Crystal & System & Method & Remark & Maximum Gibbs energy rise from the reactants or any minimum to a later transition state at 25 °C [kJ mol⁻¹] \\
\hline
aqueous Si-Ge scission with HF as the etching species (Si(GeH3)F2-GeH3 cluster for SiGe) & microsolvated by 3 extra waters, 1 mol/L etchant, associative route, not the most favorable path found & r2SCAN-D4/SMD//B3LYP-D4 & this method missed its lab check; ωB97M-V's barriers for Ge and SiGe are far above those from measured etch rates & 60.6 \\